First-principles data

Formula & Space group & Theory & Real part ε1 of the complex permittivity for 633 nm light & Absorptive part ε2 of the complex permittivity for 633 nm light \\
\hline
CaPd2Ge2 & P4/nmm & r2SCAN & -12 & 11 \\